Simulation summary

compound; space group; system; method; remark; result; measured
calcium aluminum telluride CaAl2Te4; P4/nbm; ε_biax = +0.5% in the (001) plane; GGA-PBEsol; doubtful; "mean electronic relative permittivity 8.695; long-wavelength refractive index (mean over directions) 2.949"; -
Au2HgCl2Br2; C2; -; GGA-PBEsol; -; "mean electronic relative permittivity 5.033; long-wavelength refractive index (mean over directions) 2.244; lowest optical phonon at the zone centre (negative if imaginary) -27.02 cm⁻¹"; -
Ca3BBiO3; P6_3/mmc; -; GGA-PBEsol; -; "mean electronic relative permittivity 6.078; long-wavelength refractive index (mean over directions) 2.465; birefringence (extraordinary less ordinary index) -0.159"; -
sodium silver oxide NaAgO2; C2/c; -; AK13; -; "mean electronic relative permittivity 4.300; long-wavelength refractive index (mean over directions) 2.074"; -
K3F2Cl; Immm; -; GGA-PBEsol; -; "mean electronic relative permittivity 2.142; long-wavelength refractive index (mean over directions) 1.464"; -
MgCu2SiS4; Pmn2_1; ε_biax = +1.5% in the (001) plane; r2SCAN+D4; -; "mean electronic relative permittivity 5.980; long-wavelength refractive index (mean over directions) 2.445"; -
Cs-K-Au-Bi compound CsKAuBi; Ama2; -; GGA-PBEsol; doubtful; "mean electronic relative permittivity 8.744; long-wavelength refractive index (mean over directions) 2.957"; -
ordered In0.4Ga0.2Al0.4N; R3m; -; GGA-PBEsol; doubtful; "mean electronic relative permittivity 6.636; mean lattice thermal conductivity at 300 K 60.63 W/(m K); lattice thermal conductivity across the c axis at 300 K 76.73 W/(m K); lattice thermal conductivity along the c axis at 300 K 28.43 W/(m K); mean lattice thermal conductivity at 300 K with a single isotope of each element 62.47 W/(m K); long-wavelength refractive index (mean over directions) 2.576"; -
LiIrS2; P63/mmc; -; GGA-PBEsol; doubtful; "mean electronic relative permittivity 11.31; long-wavelength refractive index (mean over directions) 3.362"; -
MgBeSi2As4; I-4; -; LDA; doubtful; "mean electronic relative permittivity 10.99; long-wavelength refractive index (mean over directions) 3.316"; -
zinc-blende CdS; F-43m; uniaxially strained by +1.6% along [111]; GGA-PBEsol; doubtful; "mean electronic relative permittivity 6.449; long-wavelength refractive index (mean over directions) 2.540"; "unstrained CdS (hawleyite, F-43m): refractive index = 2.5 (at 589 nm); unstrained CdS (zincblende, F-43m): electronic permittivity = 5.27"
AlScN2; C2/m; -1.5% biaxial strain in the (100) plane; GGA-PBEsol; doubtful; "mean electronic relative permittivity 8.311; long-wavelength refractive index (mean over directions) 2.883"; -
KNaCdSnS4; I-4; -; r²SCAN; -; "mean electronic relative permittivity 4.308; long-wavelength refractive index (mean over directions) 2.076; birefringence (extraordinary less ordinary index) -0.073"; -
Rb2Mg2AsSb; P4mm; -; GGA-PBEsol; doubtful; "mean electronic relative permittivity 7.513; long-wavelength refractive index (mean over directions) 2.741"; -
aluminum selenide Al2Se5; I4/m; uniaxially strained by -1% along [100]; r2SCAN+D4; -; "mean electronic relative permittivity 8.295; long-wavelength refractive index (mean over directions) 2.880"; -
gold niobium fluoride AuNbF6; Fm-3m; -; GGA-PBEsol; -; "mean electronic relative permittivity 2.646; long-wavelength refractive index (mean over directions) 1.627; birefringence (extraordinary less ordinary index) 0.000"; -